Simulation summary

compound & space group & theory & result \\
\hline
Ba2InSbO6 & Fm-3m & r²SCAN & electrons per atom (filled shells, Sb 5s) 0.7; band centre from the valence band top (filled shells, Sb 5s) -7.67 eV; electrons per atom (filled shells, Sb 5p) 1.1; band centre from the valence band top (filled shells, Sb 5p) -4.29 eV; electrons per atom (filled shells, O 2p) 5.2; band centre from the valence band top (filled shells, O 2p) -1.69 eV \\
Y2AlGe2 & P4/mbm, No. 127 & r²SCAN & electrons per atom (filled shells, Ge 4p) 3.0; band centre from the Fermi level (filled shells, Ge 4p) -3.42 eV \\
Hf2CoNi6 & C2/m, No. 12 & r²SCAN & electrons per atom (filled shells, Hf 5d) 3.2; band centre from the Fermi level (filled shells, Hf 5d) -2.86 eV; electrons per atom (filled shells, Co 3d) 7.8; band centre from the Fermi level (filled shells, Co 3d) -2.46 eV; electrons per atom (filled shells, Ni 3d) 8.8; band centre from the Fermi level (filled shells, Ni 3d) -2.09 eV \\
La8Cu2In & C2/m, No. 12 & r²SCAN & electrons per atom (filled shells, La 5d) 2.3; band centre from the Fermi level (filled shells, La 5d) -1.13 eV; electrons per atom (filled shells, La 4f) 0.1; band centre from the Fermi level (filled shells, La 4f) -0.86 eV; electrons per atom (filled shells, Cu 3d) 9.6; band centre from the Fermi level (filled shells, Cu 3d) -3.16 eV \\
KCu2H3Se2O10 & C2/m, No. 12 & r2SCAN+U & electrons per atom (filled shells, Se 4p) 1.4; band centre from the valence band top (filled shells, Se 4p) -5.74 eV; electrons per atom (filled shells, O 2p) 5.0; band centre from the valence band top (filled shells, O 2p) -2.98 eV \\
Ba3Au3Ga2 & Cmcm, No. 63 & r²SCAN & electrons per atom (filled shells, Ga 4p) 2.7; band centre from the Fermi level (filled shells, Ga 4p) -2.38 eV \\
Ag2AlF5 & Cmcm, No. 63 & r²SCAN & electrons per atom (filled shells, Ag 4d) 9.9; band centre from the valence band top (filled shells, Ag 4d) -0.87 eV; electrons per atom (filled shells, Al 3p) 0.5; band centre from the valence band top (filled shells, Al 3p) -5.27 eV; electrons per atom (filled shells, F 2p) 5.7; band centre from the valence band top (filled shells, F 2p) -3.95 eV \\
FeCoGe4 & I4/mcm, No. 140 & r²SCAN & electrons per atom (filled shells, Ge 4p) 2.7; band centre from the Fermi level (filled shells, Ge 4p) -4.39 eV \\
CaYSi4 & Immm & r²SCAN & electrons per atom (filled shells, Y 4d) 2.3; band centre from the Fermi level (filled shells, Y 4d) -2.72 eV; electrons per atom (filled shells, Si 3p) 3.1; band centre from the Fermi level (filled shells, Si 3p) -4.17 eV \\
ScGa2AlO6 & C2/c, No. 15 & r²SCAN & electrons per atom (filled shells, Sc 3d) 1.2; band centre from the valence band top (filled shells, Sc 3d) -2.92 eV; electrons per atom (filled shells, Ga 4s) 0.5; band centre from the valence band top (filled shells, Ga 4s) -5.81 eV; electrons per atom (filled shells, Ga 4p) 0.8; band centre from the valence band top (filled shells, Ga 4p) -3.61 eV \\
FrTaTeO6 & P312, No. 149 & r²SCAN & electrons per atom (filled shells, O 2p) 4.9; band centre from the valence band top (filled shells, O 2p) -2.06 eV \\
VRuIrAl & F-43m, No. 216 & r²SCAN & electrons per atom (filled shells, V 3d) 3.7; band centre from the Fermi level (filled shells, V 3d) -2.83 eV; electrons per atom (filled shells, Ru 4d) 7.5; band centre from the Fermi level (filled shells, Ru 4d) -3.31 eV; electrons per atom (filled shells, Ir 5d) 8.0; band centre from the Fermi level (filled shells, Ir 5d) -4.17 eV \\
lanthanum cobaltate & R-3c, No. 167 & r2SCAN+U & electrons per atom (filled shells, O 2p) 4.9; band centre from the valence band top (filled shells, O 2p) -2.41 eV \\
Zr2Pd2CuAuIn2 & P-4m2 & r²SCAN & electrons per atom (filled shells, Au 5d) 9.5; band centre from the Fermi level (filled shells, Au 5d) -5.33 eV; electrons per atom (filled shells, In 5s) 1.2; band centre from the Fermi level (filled shells, In 5s) -6.46 eV; electrons per atom (filled shells, In 5p) 2.6; band centre from the Fermi level (filled shells, In 5p) -3.10 eV \\
Sc10Ga3As3 & P-62m, No. 189 & r²SCAN & electrons per atom (filled shells, Sc 3d) 1.8; band centre from the Fermi level (filled shells, Sc 3d) -1.61 eV; electrons per atom (filled shells, Ga 4s) 1.3; band centre from the Fermi level (filled shells, Ga 4s) -6.34 eV; electrons per atom (filled shells, Ga 4p) 2.8; band centre from the Fermi level (filled shells, Ga 4p) -1.68 eV \\
LaMg2Ga6 & P6/mmm, No. 191 & r²SCAN & electrons per atom (filled shells, Ga 4p) 2.5; band centre from the Fermi level (filled shells, Ga 4p) -3.04 eV \\
Eu2PBr & R-3m, No. 166 & r2SCAN+rVV10 & electrons per atom (filled shells, Br 4p) 5.2; band centre from the Fermi level (filled shells, Br 4p) -6.00 eV \\
VCo6Ga & P4/mmm, No. 123 & r²SCAN & electrons per atom (filled shells, Ga 4p) 2.7; band centre from the Fermi level (filled shells, Ga 4p) -4.53 eV \\
Ba2CuIn7 & P-4m2, No. 115 & r²SCAN & electrons per atom (filled shells, Ba 5p) 6.0; band centre from the Fermi level (filled shells, Ba 5p) -14.00 eV; electrons per atom (filled shells, Cu 3d) 9.8; band centre from the Fermi level (filled shells, Cu 3d) -2.49 eV; electrons per atom (filled shells, In 5s) 1.1; band centre from the Fermi level (filled shells, In 5s) -5.72 eV \\
Cu3TiSe4 & P-43m, No. 215 & r²SCAN & electrons per atom (filled shells, Cu 3d) 9.6; band centre from the Fermi level (filled shells, Cu 3d) -2.18 eV; electrons per atom (filled shells, Ti 3d) 2.9; band centre from the Fermi level (filled shells, Ti 3d) -2.12 eV; electrons per atom (filled shells, Se 4p) 4.6; band centre from the Fermi level (filled shells, Se 4p) -2.86 eV \\
Li3Pd2Ga3 & R3m, No. 160 & r²SCAN & electrons per atom (filled shells, Pd 4d) 9.3; band centre from the Fermi level (filled shells, Pd 4d) -3.62 eV; electrons per atom (filled shells, Ga 4s) 1.2; band centre from the Fermi level (filled shells, Ga 4s) -6.71 eV; electrons per atom (filled shells, Ga 4p) 2.4; band centre from the Fermi level (filled shells, Ga 4p) -3.06 eV \\
RbKCeCl6 & P-31c & r2SCAN+rVV10 & electrons per atom (filled shells, Rb 4p) 6.0; band centre from the valence band top (filled shells, Rb 4p) -8.15 eV; electrons per atom (filled shells, K 3p) 6.0; band centre from the valence band top (filled shells, K 3p) -10.87 eV; electrons per atom (filled shells, Ce 5d) 2.0; electrons per atom (filled shells, Ce 4f) 1.0 \\
CrMo2S4 & C2/c, No. 15 & r²SCAN & electrons per atom (filled shells, Cr 3d) 4.8; band centre from the Fermi level (filled shells, Cr 3d) -2.71 eV; electrons per atom (filled shells, Mo 4d) 5.2; band centre from the Fermi level (filled shells, Mo 4d) -3.53 eV; electrons per atom (filled shells, S 3p) 4.5; band centre from the Fermi level (filled shells, S 3p) -4.84 eV \\
RbKPbO3 & C2/c, No. 15 & r²SCAN & electrons per atom (filled shells, Rb 4p) 6.0; band centre from the valence band top (filled shells, Rb 4p) -9.58 eV; electrons per atom (filled shells, K 3p) 5.9; band centre from the valence band top (filled shells, K 3p) -11.66 eV; electrons per atom (filled shells, Pb 6s) 1.0; band centre from the valence band top (filled shells, Pb 6s) -6.22 eV \\